crystal & symmetry & case & method & remark & result \\
\hline
BeCeNi & P-62m & - & PBE, from the Fermi surface & - & direction-averaged plasma frequency 2.79 eV \\
ferroelectric CDP & - & - & r²SCAN+rVV10 & - & calculated lowest direct bandgap 6.13 eV \\
LaFe2P2 & I4/mmm & - & PBEsol & - & volume per atom 15.3 A^3/atom \\
B$_{3}$N$_{3}$O$_{4}$Si$_{2}$ & Cmm2 & non-spin-polarized & r²SCAN & - & density ρ 1.92 g/cm3; atomization energy per atom 6.59 eV per atom \\
C14 Laves phase Cu$_{3}$Mg$_{2}$Si & - & - & r²SCAN & - & density ρ 5.30 g/cm3; energy above the convex hull of competing phases -74 meV per atom; atomization energy per atom 3.54 eV per atom; density of states at the Fermi level 0.20 per eV per atom \\
ScH & P-3m1 & - & r²SCAN & - & net spin moment 0.00 μB per atom \\
wolframite InTaO4 & P2/c & - & r²SCAN & - & net spin moment 0.00 μB per atom \\
orthorhombic copper cadmium germanium sulfide & - & - & r²SCAN & - & hole effective mass in the heaviest direction 1.90 m₀; energy separation to the next band at the valence band maximum 0.08 eV; smallest vertical gap to the next band up among states near the conduction band edge 0.61 eV; minimum energy spacing between the highest and second-highest valence bands near the band edge 0.00 eV; max(m$_{e}$*, m$_{h}$*) over all directions 1.90 m₀ \\
Cu$_{2}$Mg$_{3}$Sn$_{3}$ & P3m1 & - & r²SCAN, from the optical spectrum & - & free-carrier plasma frequency ω$_{p}$ 5.57 eV \\
Au$_{3}$KS$_{2}$ & P-3m1 & - & r²SCAN & - & volume per atom 27.1 A^3/atom \\
AsHfIr & P6$_{3}$mc & - & PBE & - & formation energy per atom -0.69 eV per atom \\
BrSY & Pmmn & - & r²SCAN & - & net spin moment 0.00 μB per atom \\
KC2O3F3 & P1 & - & r²SCAN & - & volume per atom 14.5 A^3/atom \\
ordered Cd$_{0.5}$Zn$_{0.5}$As$_{2}$ & F222 & - & HSE06 & - & calculated band gap E$_{g}$ 1.14 eV \\
beta-tetraphosphorus pentasulfide & - & gap: HSE06, wavelength: 589, thickness: 500 & r²SCAN with independent particles and HSE06's gap, at long wavelengths & - & independent-particle refractive index in the long-wavelength limit 2.33; long-wavelength birefringence in the independent-particle approximation 0.198 \\
needle-like SrHfSe3 & Pnma & - & r²SCAN+rVV10 & - & calculated lowest direct bandgap 0.51 eV \\
ThAgPb & P63mc & - & PBEsol & - & density ρ 12.03 g/cm3; density of states at the Fermi level 0.48 per eV per atom \\
Br$_{6}$Cs$_{2}$Th & P-3m1 & - & r²SCAN+rVV10 & - & formation energy per atom -2.09 eV per atom \\
N$_{3}$ScTi$_{2}$ & Immm & - & phonons alone in PBEsol, at 300 K & - & electron mean free path λ (300 K) 5.7 nm \\
Ag$_{3}$O & P-3m1 & - & r²SCAN & the magnetic order is undecided & maximum magnetic moment on an individual atom 0.26 Bohr magnetons; μ$_{0M}$ 0.06 T; modulus of the electron spin polarization P(E$_{F}$) 65 %; energy of the lowest non-ferromagnetic order relative to the ferromagnetic state 0.0 meV per magnetic atom \\
AlCd$_{2}$SbSe$_{2}$ & Pmn2$_{1}$ & - & HSE06 & - & calculated lowest direct bandgap 1.05 eV; density ρ 5.08 g/cm3 \\
K3OCl & Pm-3m & - & HSE06 & - & formation energy per atom -1.40 eV per atom \\
CaCs$_{2}$F$_{4}$ & I4/mmm & - & HSE06 & - & calculated lowest direct bandgap 8.35 eV \\
CuSiY & P6$_{3}$/mmc & - & r²SCAN, for the best-conducting or the mean polarisation & above a zero of ε1 at 0.60 eV that is too damped to count & lowest plasmon resonance energy (max-conductivity or avg. polarization) 15.03 eV \\